DFT results

[HSE03] CuPS (Pnma), (010) surface, 3.5 Å film: theoretical bandgap energy = 1.72 eV
[SevenNet-0 (machine-learned potential)] Zr4CoNi3Ge4 (I-42m): G_Hill = 36.08 GPa, E_VRH = 100.0 GPa, highest Γ-point phonon frequency of the simulation cell = 227.5 1/cm, ΔE_mix vs. P4/nmm ZrCoGe and P4/nmm ZrNiGe = 2.944 meV atom⁻¹, VRH Poisson's ratio = 0.386, speed of sound (longitudinal, polycrystalline) = 5.010 km s⁻¹